First-principles data

Within HSE06, K2Na2PoTe [No. 129] is found to have a V/N of 36.4 Å³/atom. Mn2CoCd [No. 216] was studied in PBEsol (remark: not the ground state), where its V/N equals 13.5 Å³/atom. WCd6 [No. 225] was studied in OFR2, where its V/N equals 21.0 Å³/atom. Within OFR2, Sc2GeTe [P3m1] is found to have a V/N of 23.1 Å³/atom.